compound & symmetry & case & functional & remark & E$_{pl}$ of the lowest plasmon mode (best-conducting or average polarization) [eV] \\
\hline
Lu$_{2}$NiZn & Fm-3m, cubic & - & r²SCAN, for the best-conducting or the mean polarisation & - & 14.31 \\
AgTcO$_{3}$ & Pm-3m, cubic & - & r²SCAN, for the best-conducting or the mean polarisation & - & 11.59 \\
rutile TaO2 & P42/mnm & - & r²SCAN, for the best-conducting or the mean polarisation & - & 3.44 \\
Li$_{3}$MgPd$_{2}$Ge$_{2}$ & P-4m2, tetragonal & - & r²SCAN, for the best-conducting or the mean polarisation & - & 2.52 \\
Ga6PbSi4 & R-3c & - & r²SCAN, for the best-conducting or the mean polarisation & - & 15.03 \\
NaW2O6 & P4/m & - & r²SCAN, for the best-conducting or the mean polarisation & - & 2.18 \\
Hf$_{3}$N$_{2}$S & P-6m2, hexagonal & wavelength: 633, thickness: 10 & r²SCAN, for the best-conducting or the mean polarisation & - & 3.36 \\
HgZn$_{4}$Cl$_{6}$ & P-4m2, tetragonal & wavelength: 633, thickness: 10 & r²SCAN, for the best-conducting or the mean polarisation & - & 2.81 \\
HfSI & P4$_{2}$/mmc, tetragonal & - & r²SCAN+rVV10, for the best-conducting or the mean polarisation & - & 19.84 \\
BaCuTe$_{2}$ & P4/nmm, tetragonal & wavelength: 633, thickness: 10 & r²SCAN, for the best-conducting or the mean polarisation & - & 13.13 \\
PtCuBi & F-43m, cubic & - & r²SCAN+rVV10, for the best-conducting or the mean polarisation & - & 14.10 \\
YPtSi & Pnma, orthorhombic & - & r²SCAN+rVV10, for the best-conducting or the mean polarisation & above a zero of ε1 at 1.73 eV that is too damped to count & 16.47 \\
Nb$_{3}$B$_{2}$ & P4/mbm, tetragonal & - & r²SCAN, for the best-conducting or the mean polarisation & - & 22.46 \\
LiSr$_{2}$Ge$_{3}$ & P6/mmm, hexagonal & - & r²SCAN, for the best-conducting or the mean polarisation & above a zero of ε1 at 1.26 eV that is too damped to count & 12.23 \\
CaPb & Pm-3m, cubic & - & r²SCAN, for the best-conducting or the mean polarisation & - & 11.99 \\
CaMg$_{2}$Au & Pnma, orthorhombic & - & r²SCAN, for the best-conducting or the mean polarisation & above a zero of ε1 at 4.70 eV that is too damped to count & 10.27 \\
SrPt$_{2}$P & P6$_{2}$22, hexagonal & - & r²SCAN, for the best-conducting or the mean polarisation & - & 12.15 \\
CaMgPd & Pnma, orthorhombic & - & r²SCAN, for the best-conducting or the mean polarisation & - & 7.30 \\
Li$_{2}$ZnIn$_{2}$ & I4$_{1}$/amd, tetragonal & - & r²SCAN, for the best-conducting or the mean polarisation & - & 2.33 \\
Nb$_{3}$Ga$_{2}$ & P4/mbm, tetragonal & - & r²SCAN, for the best-conducting or the mean polarisation & - & 19.08 \\
Sc$_{2}$Cd$_{6}$SnC & R3m, rhombohedral & - & r²SCAN, for the best-conducting or the mean polarisation & - & 9.90 \\
PbPo$_{6}$Te$_{2}$ & R-3, rhombohedral & - & r²SCAN, for the best-conducting or the mean polarisation & - & 5.44 \\
CaCdSb$_{2}$ & P4/nmm, tetragonal & wavelength: 633, thickness: 10 & r²SCAN+rVV10, for the best-conducting or the mean polarisation & - & 13.89 \\
Nb$_{4}$C$_{2}$SCl$_{2}$ & R3m, rhombohedral & wavelength: 1240, thickness: 10 & r²SCAN+rVV10, for the best-conducting or the mean polarisation & - & 2.77 \\
LuOs2Si2 & I4/mmm & wavelength: 633, thickness: 10 & PBEsol, for the best-conducting or the mean polarisation & above a zero of ε1 at 2.22 eV that is too damped to count & 20.64 \\
In3TaSe2 & P-6m2 & wavelength: 633, thickness: 10 & PBEsol, for the best-conducting or the mean polarisation & - & 13.88 \\
ThZn$_{2}$ & P6/mmm, hexagonal & - & r²SCAN, for the best-conducting or the mean polarisation & above a zero of ε1 at 1.22 eV that is too damped to count & 13.59 \\
NiAs-type TiS & - & - & r²SCAN+rVV10, for the best-conducting or the mean polarisation & - & 21.97 \\
MgPdIn & F-43m, cubic & - & r²SCAN, for the best-conducting or the mean polarisation & - & 7.14 \\
SrMgIn$_{3}$ & I-4m2, tetragonal & - & r²SCAN, for the best-conducting or the mean polarisation & above a zero of ε1 at 1.04 eV that is too damped to count & 11.06 \\
half-Heusler NbCoSb & F-43m, cubic & - & r²SCAN, for the best-conducting or the mean polarisation & above a zero of ε1 at 0.75 eV that is too damped to count & 18.81 \\
Sc$_{2}$B & R-3m, rhombohedral & wavelength: 633, thickness: 10 & PBEsol, for the best-conducting or the mean polarisation & above a zero of ε1 at 3.32 eV that is too damped to count & 6.08 \\